{"formula": "O dangling bond backed by one Al near the amorphous Al2O3/monolayer MoS2 interface", "case": "0.3 Å into the amorphous Al2O3 from interface 2", "xc": "HSE06+D3(BJ)", "remark": "one site in one model; a metastable level; includes a wider rearrangement of the stack; the carrier is trapped on other atoms nearby; this method missed its lab check", "thermodynamic charge transition level ε(+1/0) relative to the valence band maximum of monolayer MoS2 [eV]": 1.78}
{"formula": "S vacancy near the interface of amorphous SiO2 on single-layer MoS2", "case": "1.5 Å into the monolayer MoS2 from interface 1", "xc": "r2SCAN+rVV10", "remark": "one site in one model; one charge is only metastable; a nearby site is lower; a lower state of another sort isn't counted; includes a wider rearrangement of the stack; a broken-symmetry spin state; the same calculation in HSE06 missed its lab check", "thermodynamic charge transition level ε(-1/-2) relative to the valence band maximum of monolayer MoS2 [eV]": 2.09}
{"formula": "hydrogen interstitial (H_i) in the vicinity of the monolayer MoS2/a-HfO2 interface", "case": "0.2 Å into the amorphous HfO2 from interface 1, bonded to 1 O at charge +1, bonded to 1 Hf at charge -1", "xc": "HISS", "remark": "one site in one model; one charge is only metastable; the same calculation in HSE06 missed its lab check", "thermodynamic charge transition level ε(+1/-1) relative to the valence band maximum of monolayer MoS2 [eV]": 2.91}